First-principles data

When ScInGa2O6 [P3m1, no. 156] (under biaxial strain of +1% in the (0001) plane, other dimensions fixed) is calculated with PBEsol, the strain energy is 3.029 meV atom⁻¹ and the mean in-plane stress σ∥ (positive = tensile) is 4.341 GPa.
When InB3P4 [P-43m, no. 215] is calculated with WC, the average volume per atom is 14.6 Å^3/atom.
When a sheet of NbMoS3Se (+0.75% uniaxial strain along a shortest lattice vector) is calculated with PBE, the lattice parameter a is 3.338 Å, the lattice parameter b is 5.726 Å, the avg. NN distance rNN is 2.452 Å, the vertical distance between the top and bottom atoms is 3.262 Å, the minimum first-shell coordination distance d_min of Nb is 2.463 Å and the longest center-to-vertex distance in the Nb coordination polyhedron is 2.620 Å.
We ran PBEsol on ordered LaAl0.5In0.5Ge0.5Si0.5 [Imm2, no. 44] (ε = +1.5% along [100], all other strain components zero) and found that its avg. NN distance rNN is 2.728 Å, its minimum first-shell coordination distance d_min of Al is 2.446 Å and its longest center-to-vertex distance in the Al coordination polyhedron is 2.453 Å.
We ran HSE06@PBE on BaZrO2I2 [P4mm, no. 99] and found that its calculated min. direct gap is 3.127 eV.
We ran PET-MAD-S 1.6 (machine-learned potential) on TiCoSi [Pnma] (+3% uniaxial strain along [010], other dimensions held) and found that its strain energy is 8.462 meV atom⁻¹ and its uniaxial stress (tension positive) is 7.006 GPa.
We ran revPBE on ordered CuS0.5Se0.5 [P3m1, no. 156] (biaxial ε∥ = -2%, (100) plane) and found that its DOS near EF (about ±0.4 eV) is 0.345 states/eV per atom.
We ran HSE06@PBE on Al2Ge4O11 [P-1, no. 2] and found that its calculated energy gap is 4.20 eV.
When Hf3CrN4 [C2/m, no. 12] is calculated with PBEsol, the magnetic moment per atom is 0.10 μB/atom.
When ordered In0.5Al0.5N [P3m1, no. 156] (under an applied pressure of 10 GPa) is calculated with GW (G₀W₀@PBE), the calculated energy gap is 2.14 eV. Experimentally, In0.5Al0.5N (alloy, wurtzite, P63mc) has an optical gap of 2.56 eV (film, sputtered on sapphire, degenerate n-type 10^20-10^21 cm-3, Burstein-Moss shifted).
We ran SevenNet-l3i5 (machine-learned potential) on LaRu3Pb2 [P6/mmm, no. 191] (under an applied pressure of 3 GPa) and found that its average volume per atom is 21.0 Å^3/atom.
We ran PBEsol on AlGa2N3 [Cc, no. 9] and found that its formation energy is -0.91 eV/atom.
We ran r2SCAN+D3(BJ) on TaMo2ReS8 [Pmm2, no. 25] and found that its formation energy is -1.06 eV/atom.
When LaSi2NbO8 [I-4m2, no. 119] is calculated with r2SCAN, the calculated energy gap is 2.73 eV.
We ran r2SCAN+rVV10 on KLaSn2O6 [P4/mmm, no. 123] and found that its average volume per atom is 13.3 Å^3/atom.
When WS3 (tungsten trisulfide) [P4/nmm, no. 129] is calculated with PET-OMat-S (machine-learned potential), the energy difference ΔE with respect to the P6/mmm phase is -32.96 meV atom⁻¹.